Computed values

r²SCAN+rVV10 run on Cs2PaS6Y2 (#12) finished: μ_0M_s = 0.034 T
r²SCAN run on AgCs2F6Pd (#225) finished: μ_0M_s = 0.068 T, spin polarisation at the Fermi level = 100 %
r²SCAN run on BaIn2IrZn (#123) finished: μ_0M_s = 0.027 T, spin polarisation at the Fermi level = -8 %
r²SCAN run on CeTcPH (P4/nmm) finished: μ_0M_s = 0.18 T, spin polarisation at the Fermi level = 36 %
r²SCAN run on FeNi12Pt3 (#123) finished: μ_0M_s = 0.85 T, spin polarisation at the Fermi level = -70 %
r²SCAN run on BaPdSr4 (#12) finished: μ_0M_s = 0.008 T, spin polarisation at the Fermi level = -14 %
r²SCAN run on F6Fr2Nb (#12) finished: μ_0M_s = 0.064 T
r²SCAN+U+rVV10 run on Br6NiRbTl (#149) finished: μ_0M_s = 0.076 T
r²SCAN run on Fe6SnV5 (#71) finished: μ_0M_s = 0.44 T, spin polarisation at the Fermi level = -14 %
r²SCAN run on K2Np3O12Pt (#166) finished: μ_0M_s = 0.037 T
r²SCAN run on K3SrEu2O6 (C2/m) finished: μ_0M_s = 0.62 T, spin polarisation at the Fermi level = 100 %
r²SCAN+rVV10 run on Ag3Br8Hf (#21) finished: μ_0M_s = 0.011 T, spin polarisation at the Fermi level = -37 %
r²SCAN run on CoIrMnNb (#47) finished: μ_0M_s = 1.15 T, spin polarisation at the Fermi level = 59 %
r²SCAN run on STe3Ti3 (#11) finished: μ_0M_s = 0.072 T, spin polarisation at the Fermi level = 25 %
r²SCAN run on BiCu2O6Ru (#15) finished: μ_0M_s = 0.092 T, spin polarisation at the Fermi level = 100 %
r²SCAN+U+rVV10 run on C2H18CoN2O12S2 (#2) finished: μ_0M_s = 0.11 T
r²SCAN+U+rVV10 run on Br6ISTi3 (#156) finished: μ_0M_s = 0.11 T
r²SCAN run on Ge4Hf2Mn3 (#69) finished: μ_0M_s = 0.50 T, spin polarisation at the Fermi level = 23 %
r²SCAN run on GaLaSc (#63) finished: μ_0M_s = 0.17 T, spin polarisation at the Fermi level = 47 %
r²SCAN run on Mg3Pd2Sr (#191) finished: μ_0M_s = 0.036 T, spin polarisation at the Fermi level = 4 %
r²SCAN+rVV10 run on Bi2La4Sb (#122) finished: μ_0M_s = 0.11 T, spin polarisation at the Fermi level = -20 %
r²SCAN run on Mo6Co7 (R-3m) finished: μ_0M_s = 0.81 T, spin polarisation at the Fermi level = -13 %
r²SCAN run on GdScZn4 (P6/mmm) finished: μ_0M_s = 0.81 T, spin polarisation at the Fermi level = 9 %
r²SCAN run on Ba6GaZn2 (#71) finished: μ_0M_s = 0.018 T, spin polarisation at the Fermi level = 1 %
r²SCAN+rVV10 run on Eu2I2Te (#164) finished: μ_0M_s = 0.82 T
r²SCAN+rVV10 run on Ca2Rb3S6U (#12) finished: μ_0M_s = 0.035 T
r²SCAN+U run on BaPbNiF6 (P3) finished: μ_0M_s = 0.18 T
r²SCAN+rVV10 run on Ce2PuRb2S6 (#12) finished: μ_0M_s = 0.21 T, spin polarisation at the Fermi level = 100 %
r²SCAN run on Co4Fe3 (#160) finished: μ_0M_s = 2.35 T, spin polarisation at the Fermi level = -65 %
r²SCAN+rVV10 run on Am2(C2O4)3·6H2O (#2) finished: μ_0M_s = 0.37 T
r²SCAN run on CrFe7 (#139) finished: μ_0M_s = 1.83 T, spin polarisation at the Fermi level = -9 %
r²SCAN run on AgCa6PtSr2 (#225) finished: μ_0M_s = 0.013 T, spin polarisation at the Fermi level = -29 %